| compound | symmetry | case | functional | remark | result |
|---|---|---|---|---|---|
| bare W(110) | - | C atom (in C3H9Si; bonded to 3 H and Si, and to W of the surface; one of 2 alike) of the adsorbed product of the step SiMe3(NMe2) → SiMe3* + NMe2*, coverage 0.88 per nm² | r2SCAN on r2SCAN+rVV10 geometries | the product may have lower forms | net Bader charge of the carbon atom in the ground state -0.71 e; Bader charge of C with the core hole (hole charge included) -1.41 e; gain in QTAIM electron population of the adsorbate due to the core hole (exaggerates the charge transfer) 0.60; difference between the highest and lowest initial-state C 1s shifts of like atoms 0.07 eV |
| gaseous 2,2,6,6-tetramethyl-3,5-heptanedione (enol) (Hthd) | - | C atom (bonded to O and 2 C; C-O 1.32 Å, C-C 1.37 to 1.51 Å), isolated-molecule calculation | r2SCAN on r2SCAN+rVV10 geometries | - | net Bader charge of the carbon atom in the ground state 0.67 e; Bader charge of C with the core hole (hole charge included) -0.48 e |
| monoclinic HfO<sub>2</sub>(-111) fluorinated to 18.3 F atoms/nm² | - | C atom (bonded to H and 2 C) of intact adsorbed acetylacetone (enol), areal coverage of 0.76 per square nanometer | r2SCAN on r2SCAN+rVV10 geometries | the surface is metastable, as it has a lower form; a bond of the surface opens | net Bader charge of the carbon atom in the ground state 0.12 e; Bader charge of C with the core hole (hole charge included) -1.25 e; gain in QTAIM electron population of the adsorbate due to the core hole (exaggerates the charge transfer) 0.13 |
| amorphous SiO2 with 4.1 OH per nm² | - | C atom (in a molecule with no bond to the surface; bonded to 3 F and C; one of 2 alike) of intact adsorbed hexafluoroacetylacetone (enol), coverage 0.69 per nm² | r2SCAN on r2SCAN+rVV10 geometries | one small patch, and a learned potential made the glass; the surface is metastable, as it has a lower form | net Bader charge of the carbon atom in the ground state 1.91 e; Bader charge of C with the core hole (hole charge included) 0.89 e; gain in QTAIM electron population of the adsorbate due to the core hole (exaggerates the charge transfer) 0.04; difference between the highest and lowest initial-state C 1s shifts of like atoms 0.22 eV |
| clean Ir(111) surface | - | C atom (bonded to H and 2 C, and to Ir of the surface; one of 2 alike) of intact adsorbed MgCp2, areal coverage of 0.98 per square nanometer | r2SCAN on r2SCAN+rVV10 geometries | partly dissociated, with a bond stretched by over 18% | net Bader charge of the carbon atom in the ground state -0.18 e; Bader charge of C with the core hole (hole charge included) -1.15 e; gain in QTAIM electron population of the adsorbate due to the core hole (exaggerates the charge transfer) 0.71 |
| cubic zirconium carbide | Fm-3m | - | DFT (r2SCAN) | - | Bader charge of C (on the site beside 6 Zr) -1.98 e; Bader charge of Zr (on the site beside 6 C) 1.98 e |
| clean (110)-oriented NiAl surface | - | C atom (bonded to 3 H and Si; one of 3 alike) of intact adsorbed SiHMe3, areal coverage of 1.08 per square nanometer | r2SCAN on r2SCAN+rVV10 geometries | the hole is probably overscreened in this small cell | Bader charge of C with the core hole (hole charge included) -1.44 e; gain in QTAIM electron population of the adsorbate due to the core hole (exaggerates the charge transfer) 0.34 |
| bare AlN(10-10) | - | C atom (in C3H9Si; bonded to 3 H and Si; one of 2 alike) of the adsorbed product of the step SiMe3(NMe2) → SiMe3* + NMe2*, coverage 1.08 per nm² | r2SCAN on r2SCAN+rVV10 geometries | the product may have lower forms | net Bader charge of the carbon atom in the ground state -0.74 e; Bader charge of C with the core hole (hole charge included) -1.43 e; gain in QTAIM electron population of the adsorbate due to the core hole (exaggerates the charge transfer) 0.15; difference between the highest and lowest initial-state C 1s shifts of like atoms 0.13 eV |
| bare α-Al2O3(0001) | - | C atom (bonded to H, N and C; one of 2 alike) of intact adsorbed pyridine, coverage 0.73 per nm² | r2SCAN on r2SCAN+rVV10 geometries | - | net Bader charge of the carbon atom in the ground state 0.50 e; difference between the highest and lowest initial-state C 1s shifts of like atoms 0.09 eV |
| bare C54-TiSi2(001) | - | C atom (bonded to 3 H and C) of intact adsorbed EtSH, coverage 0.64 per nm² | r2SCAN on r2SCAN+rVV10 geometries | the thin slab distorts; the surface is metastable, as it has a lower form | net Bader charge of the carbon atom in the ground state 0.01 e |
| 4H-silicon carbide | - | sulfur-for-silicon substitution, 4H phase, q = 0, Si lattice site with 4 Si–C distances of 1.88–1.89 Å | DFT (r2SCAN) | - | mean QTAIM charge q(C) of 3 atoms 1.8 Å from the centre of the defect -1.95 e; QTAIM charge of a single C atom 2.5 Å away from the defect centre -2.58 e; mean QTAIM charge q(Si) of 3 atoms 2.9 Å from the centre of the defect 2.75 e; mean QTAIM charge q(Si) of 6 atoms 3.1 Å from the centre of the defect 2.72 e; QTAIM charge of a single C atom 3.2 Å away from the defect centre -2.72 e; mean QTAIM charge q(Si) of 3 atoms 3.3 Å from the centre of the defect 2.76 e |
| GaSb | F-43m | C on Ga's site at the coherent twin boundary on (111), a rotation twin, charge +1 | DFT (r2SCAN) | - | carbon Bader net charge at the nearest site to the fault plane -1.10 e; d<sub>NN</sub>(C), site closest to fault plane 2.316 Å; Bader charge of C far from the fault -1.10 e; nearest-neighbor distance of C far from the fault 2.319 Å |
| structurally distorted (100)-oriented cubic TaN with a bare surface | - | C atom (bonded to 3 H and Si; one of 4 alike) of intact adsorbed SiMe3(NHSiMe3), areal coverage of 0.65 per square nanometer | r2SCAN on r2SCAN+rVV10 geometries | the thin slab distorts; the surface is metastable, as it has a lower form; at best metastable, as a reacted form is lower | net Bader charge of the carbon atom in the ground state -0.69 e; difference between the highest and lowest initial-state C 1s shifts of like atoms 0.11 eV |
| cubic boron nitride | F-43m | pair made of a carbon-for-boron substitution and a boron vacancy, charge -2, atom: C with 4 N at 1.39 to 1.57 Å, part of the defect | DFT (r2SCAN) | - | net Bader charge on C in the ground state 1.22 e |
| clean Ru(0001) surface | - | C atom (in CH3; bonded to 3 H, and to 3 Ru of the surface) of reacted SiMe3(NHSiMe3) (split into C5H16NSi2 (on Ru) and CH3 (on Ru)), areal coverage of 0.99 per square nanometer | r2SCAN on r2SCAN+rVV10 geometries | other products may be lower | net Bader charge of the carbon atom in the ground state -0.38 e; Bader charge of C with the core hole (hole charge included) -1.10 e; gain in QTAIM electron population of the adsorbate due to the core hole (exaggerates the charge transfer) 0.78 |
| bare Si<sub>0.5</sub>Ge<sub>0.5</sub>(100) slab with surface dimers buckled in a p(2 × 2) pattern | - | C atom (bonded to 3 H and O) of intact adsorbed MeOH, areal coverage of 0.82 per square nanometer | r2SCAN on r2SCAN+rVV10 geometries | one random arrangement of the alloy | net Bader charge of the carbon atom in the ground state 0.33 e |